Simulation summary

Ag substituting for Pd in Pd2NiZn (Fm-3m) (1 in 16) was studied in DFT (r2SCAN) (remark: doubtful: the cells may be in different spin or electronic states, so their differences needn't come from the stated change), where its lattice parameter along the a axis equals 5.997 Å and its relative change in volume per atom equals 0.763 %.

Within hybrid DFT (HSE06), MgHgCd2S4 (Cm, monoclinic) is found to have a lattice parameter along the a axis of 7.170 Å, a lattice parameter b of 4.139 Å, a c-axis lattice parameter of 13.65 Å, a crystal density of 4.812 g/cm³, an average nearest-neighbor distance of 2.515 Å and an average distance from Cd to its 4 nearest neighbors of 2.545 Å.

Mn2BiTe (P-6m2) was studied in DFT (PBEsol), where its lattice parameter along the a axis equals 4.161 Å and its c-axis lattice parameter equals 5.626 Å.

Within DFT (r2SCAN), B2 TiRu (Pm-3m) is found to have a lattice parameter along the a axis of 3.066 Å. When TiRu (Pm-3m) is measured, a = 3.06 Å (CsCl type).

Within hybrid DFT (HSE06), Ba2CN2I2 (C2/m) is found to have a lattice parameter along the a axis of 10.64 Å, a lattice parameter b of 4.768 Å, a c-axis lattice parameter of 8.459 Å, a crystal density of 4.417 g/cm³, an average nearest-neighbor distance of 2.326 Å and an angle β between the conventional lattice vectors a and c of 95.22 degrees.

Within DFT (PBEsol), U2PtC2 (I4/mmm, tetragonal) is found to have a lattice parameter along the a axis of 3.480 Å and a c-axis lattice parameter of 12.38 Å.

Within DFT (r2SCAN), PtCuAl (P-3m1, trigonal) is found to have a lattice parameter along the a axis of 4.252 Å and a c-axis lattice parameter of 5.223 Å.

Cr substituting for V in VNiGe (P63mc) (1 in 12) was studied in DFT (PBEsol) (remark: doubtful: the cells may be in different spin or electronic states, so their differences needn't come from the stated change), where its lattice parameter along the a axis equals 4.045 Å, its c-axis lattice parameter equals 5.249 Å, its average bond length at the dopant site (14 nearest neighbors) equals 2.667 Å and its relative change in volume per atom equals -0.205 %.

Hf3SnS8 (P2/m, monoclinic) was studied in r2SCAN+D3(BJ), where its lattice parameter along the a axis equals 5.910 Å, its lattice parameter b equals 3.634 Å, its c-axis lattice parameter equals 12.65 Å, its crystal density equals 5.564 g/cm³, its average nearest-neighbor distance equals 2.533 Å and its angle β between the conventional lattice vectors a and c equals 90.59 degrees.

Within DFT (r2SCAN), Pd3CuIn2 (P4/mmm, tetragonal) is found to have a lattice parameter along the a axis of 3.272 Å, a c-axis lattice parameter of 8.967 Å, a crystal density of 10.59 g/cm³, an average nearest-neighbor distance of 2.733 Å and a minimum atomic pair distance r_min of 2.692 Å.

Within DFT (r2SCAN), Hf_Zr in ZrTa3Nb4 (P4/mmm, tetragonal) (1 of 4 replaced) is found to have a lattice parameter along the a axis of 4.706 Å, a c-axis lattice parameter of 6.696 Å, an average bond length at the dopant site (8 nearest neighbors) of 2.924 Å and a relative change in volume per atom of -0.081 %.

Within DFT (r2SCAN), Ga3Al3P5Sb (P3m1) is found to have a lattice parameter along the a axis of 3.931 Å and a c-axis lattice parameter of 19.47 Å.

Within r2SCAN+rVV10, CoCl3 (C2/m, monoclinic) is found to have a lattice parameter along the a axis of 5.722 Å, a lattice parameter b of 9.908 Å, a c-axis lattice parameter of 5.924 Å, a crystal density of 3.433 g/cm³, an average nearest-neighbor distance of 2.238 Å and an angle β between the conventional lattice vectors a and c of 107.8 degrees.

Ga4Al4P7As (R3m, rhombohedral) was studied in DFT (r2SCAN), where its lattice parameter along the a axis equals 3.883 Å and its c-axis lattice parameter equals 76.10 Å.

Within DFT (r2SCAN), Si_As in Y5As3 (P-31m, trigonal) (1 of 18 replaced) is found to have a lattice parameter along the a axis of 8.500 Å, a c-axis lattice parameter of 6.141 Å, an average bond length at the dopant site (11 nearest neighbors) of 3.156 Å and a relative change in volume per atom of 0.196 %.

Within DFT (r2SCAN), Sc_Fe (next to 4 Fe and 4 Ge) in inverse Heusler Fe2CoGe (1 of 16 replaced) is found to have a lattice parameter along the a axis of 5.746 Å, an average bond length at the dopant site (8 nearest neighbors) of 2.618 Å and a relative change in volume per atom of 3.045 %.

Hf3Zr2S2Se8 (Cm, monoclinic) was studied in r2SCAN+D3(BJ), where its lattice parameter along the a axis equals 23.05 Å, its lattice parameter b equals 3.742 Å, its c-axis lattice parameter equals 8.908 Å, its crystal density equals 6.302 g/cm³, its average nearest-neighbor distance equals 2.620 Å and its angle β between the conventional lattice vectors a and c equals 104.1 degrees.

Hf_Sc in CaScZn4 (F-43m, cubic) (1 of 4 replaced) was studied in DFT (r2SCAN), where its lattice parameter along the a axis equals 7.526 Å, its average bond length at the dopant site (16 nearest neighbors) equals 3.136 Å and its relative change in volume per atom equals -0.560 %.

Ni_Pd in 1T-PdSe2 (1 of 9 replaced) was studied in r2SCAN+rVV10, where its lattice parameter along the a axis equals 3.727 Å, its c-axis lattice parameter equals 4.924 Å, its average bond length at the dopant site (6 nearest neighbors) equals 2.409 Å and its relative change in volume per atom equals -0.952 %.

Within DFT (r2SCAN), Mo_Ge in half-Heusler TiPtGe (F-43m, cubic) (12.5% Mo doping) is found to have a lattice parameter along the a axis of 5.979 Å, an average bond length at the dopant site (4 nearest neighbors) of 2.572 Å and a relative change in volume per atom of 1.615 %.

Within DFT (r2SCAN), Ni_Pt in Ir3Pt (I4/mmm, tetragonal) (1 of 8 replaced) is found to have a lattice parameter along the a axis of 3.850 Å, a c-axis lattice parameter of 7.734 Å, an average bond length at the dopant site (12 nearest neighbors) of 2.697 Å and a relative change in volume per atom of -0.877 %.

Sn_Ge in Si7C5Ge2 (Imm2, orthorhombic) (1 of 4 replaced) was studied in DFT (r2SCAN), where its lattice parameter along the a axis equals 3.112 Å, its lattice parameter b equals 25.76 Å, its c-axis lattice parameter equals 4.688 Å, its average bond length at the dopant site (4 nearest neighbors) equals 2.650 Å and its relative change in volume per atom equals 6.186 %.

Cr substituting for Mn in MnFe3N4 (I-42m) (1 in 4) was studied in DFT (r2SCAN) (remark: doubtful: the cells may be in different spin or electronic states, so their differences needn't come from the stated change), where its lattice parameter along the a axis equals 4.253 Å, its c-axis lattice parameter equals 8.465 Å, its average bond length at the dopant site (4 nearest neighbors) equals 1.879 Å and its relative change in volume per atom equals 3.047 %.

Re_Ga in chalcopyrite AgGaTe2 (1 of 8 replaced) was studied in DFT (r2SCAN), where its lattice parameter along the a axis equals 6.341 Å, its c-axis lattice parameter equals 12.16 Å, its average bond length at the dopant site (4 nearest neighbors) equals 2.565 Å and its relative change in volume per atom equals -0.325 %.

Si substituting for Ga (site 2 of 2) in InGaP2 (P1) (1 in 8) was studied in DFT (r2SCAN), where its lattice parameter along the a axis equals 4.050 Å, its lattice parameter b equals 6.904 Å, its c-axis lattice parameter equals 6.933 Å, its average bond length at the dopant site (4 nearest neighbors) equals 2.297 Å and its relative change in volume per atom equals -0.154 %.

Within DFT (r2SCAN), Sc5Co2Au (Fmmm, orthorhombic) is found to have a lattice parameter along the a axis of 9.704 Å, a lattice parameter b of 9.705 Å and a c-axis lattice parameter of 12.84 Å.

Within DFT (r2SCAN), Ba3Mg4La (P4/mmm) is found to have a lattice parameter along the a axis of 4.248 Å and a c-axis lattice parameter of 17.29 Å.

Sn_Al in CuGa4Al (I4/mcm, tetragonal) (1 of 4 replaced) was studied in DFT (r2SCAN), where its lattice parameter along the a axis equals 6.328 Å, its c-axis lattice parameter equals 10.18 Å, its average bond length at the dopant site (10 nearest neighbors) equals 2.854 Å and its relative change in volume per atom equals 3.495 %.

Within DFT (r2SCAN), Sr2Au3Ga (Pmm2) is found to have a lattice parameter along the a axis of 4.017 Å, a lattice parameter b of 4.641 Å and a c-axis lattice parameter of 8.098 Å.

Within DFT (r2SCAN), Ga_Zn in wurtzite-stannite Cu2ZnSnS4 (1 of 4 replaced) is found to have a lattice parameter along the a axis of 7.679 Å, a lattice parameter b of 6.613 Å, a c-axis lattice parameter of 6.306 Å, an average bond length at the dopant site (4 nearest neighbors) of 2.303 Å and a relative change in volume per atom of 0.940 %.

Within DFT (r2SCAN), ScHf3Al8 (Cm) is found to have a lattice parameter along the a axis of 9.131 Å, a lattice parameter b of 5.272 Å and a c-axis lattice parameter of 9.136 Å.

GdCr2Si2 (I4/mmm) was studied in DFT (PBEsol), where its lattice parameter along the a axis equals 3.808 Å, its c-axis lattice parameter equals 10.68 Å, its crystal density equals 6.810 g/cm³, its average nearest-neighbor distance equals 2.499 Å and its minimum atomic pair distance r_min equals 2.383 Å.